diamond-cubic Ge (space group Fd-3m), Zn on Ge's site, at the measured lattice, charge -2, atom: Ge with 1 Zn at 2.38 Å and 3 Ge at 2.44 Å, 2.4 Å from the defect; r2SCAN ΔSCF (remark: such values missed their lab check; one k-point can split like atoms by about 0.3 eV); Ge 2p binding energy shift with respect to the pristine bulk -0.96 eV; initial-state term of ΔE$_B$(Ge 2p) (defective minus perfect crystal) -0.96 eV; final-state contribution to the Ge 2p core-level shift relative to the perfect crystal 0.00 eV
sinoite (Si$_2$N$_2$O), vacant O site (VO), charge +1, spin 1/2, about Cs symmetry, nucleus: N with 3 Si at 1.69 to 1.75 Å, 1.69 Å from the atom with the most spin, mean of 2 alike, the lower in isotropic coupling's size of 2 such; DD-PBE0 on HSE06 geometries (remark: this charge is never the stable one); ¹⁴N isotropic hyperfine coupling constant 13.1 MHz; nitrogen-14 anisotropic hyperfine parameter (A∥ − a)/2 2.82 MHz; e²Qq/h (¹⁴N) -2.04 MHz; Voronoi spin population of the atom 0.053 electrons
4H-SiC (space group P63mc), O on C's site next to a vacancy of Si, 4H polytype, charge -1, spin 1/2, on the hexagonal site of C and the quasi-cubic site of Si, about C1 symmetry, nucleus: C with 3 Si at 1.78 to 1.79 Å, 3.37 Å from the atom with the most spin; HSE06 hybrid DFT; ¹³C isotropic hyperfine parameter a$_{iso}$ 18.6 MHz; dipolar ¹³C hyperfine coupling constant T (A∥ = a$_{iso}$ + 2T) 6.19 MHz; Voronoi spin population of the atom 0.065 electrons; s-orbital spin population in the atom's PAW sphere 0.004 electrons; site-projected net spin of p character (PAW sphere) 0.034 electrons
zinc indium gallium oxide (ZnInGaO$_4$) (space group R3m), Sn dopant on an In site (SnIn); DD-RSH-CAM; distance between Sn and its nearest neighbor O in the +1 charge state 2.07 Å; off-center displacement of Sn (charge state +1) 0.01 Å
Al-terminated Al$_3$Ti(110) with one Al atom in the surface plane replaced by Pt; BEEF-vdW on rescaled rev-vdW-DF2 geometries (remark: the same calculation in rev-vdW-DF2 missed its lab check on pure metals); substitution energy E$_{sub}$ (Pt on the Al site, elemental solid reference states) -0.85 eV; ΔE$_{seg}$ (this site minus the equivalent site at 5.4 Å depth) -0.14 eV
Ir-Al compound IrAl (space group Pm$\bar{3}$m), free-standing (110) nanofilm (thickness 0.64 nm), 3-atomic-layer slab, ordered N adsorption on the top side at a coverage of 7.9 × 10¹⁴ atoms/cm², conduction along [001] at 300 K; RPBE on rescaled r2SCAN geometries (remark: not checked against measurements); G$_{ball}$/W (ΔE$_F$ = -0.2 eV) 9.13 G₀/nm; G$_{ball}$/W (ΔE$_F$ = -0.1 eV) 7.97 G₀/nm; G$_{ball}$/W (ΔE$_F$ = +0.1 eV) 7.29 G₀/nm; G$_{ball}$/W (ΔE$_F$ = +0.2 eV) 6.71 G₀/nm
first intermediate in the aqueous cleavage of the Si-O bond of SiF3-OSi(OH)2F (a cluster model of SiO2) by water, 3 further explicit waters, in pure water, associative path; at this point: adduct; B3LYP-D4/C-PCM; Si-O bond distance (bond to the leaving group) 1.630 Å
amorphous oxide of In and Zn in the atomic ratio 1:1, Zn atom (bonded to 4 O at 1.93 to 2.15 Å), no defects, quench #4; HSE06 on r2SCAN geometries (remark: such values missed their lab check; a learned potential made the glass); zinc-67 quadrupolar coupling C_Q 15.0 MHz
gaseous InCl(OEt), name: chloro(ethoxo)indium; ωB97M-V//ωB97X-D3(BJ) (remark: the ion is at best metastable); ΔE for cation relaxation from the neutral equilibrium structure -1.06 eV
the gas-phase reaction Mg(dmamp)2 → Mg(dmamp) + dmamp, dmamp: 1-dimethylamino-2-methyl-2-propoxo; a collision-limit estimate on r2SCAN-D4//PBE0-D3(BJ) (remark: not checked against measurements); maximum possible log10 k∞ at 200 °C, k∞ in s⁻¹ -27.1; maximum possible log10 k∞ at 300 °C, k∞ in s⁻¹ -18.5; maximum possible log10 k∞ at 400 °C, k∞ in s⁻¹ -12.5
diamond cubic Si (space group Fd-3m), Ag on Si's site, charge -1, spin 1, about C3v symmetry, nucleus: Si with 4 Si at 2.35 to 2.36 Å, 6.02 Å from the atom with the most spin, mean of 3 alike; r2SCAN on HSE06 geometries (remark: the ground state is unsure); Voronoi spin population of the atom 0.021 electrons
Ru (space group P6$_3$/mmc), free-standing (0001) nanofilm (thickness 1.07 nm), 5 atomic layers thick, top surface covered by an ordered nitrogen overlayer at 7.9 atoms nm⁻²; PBEsol on rescaled r2SCAN geometries; DOS at E$_F$ per conductor atom 1.01 states/(eV atom)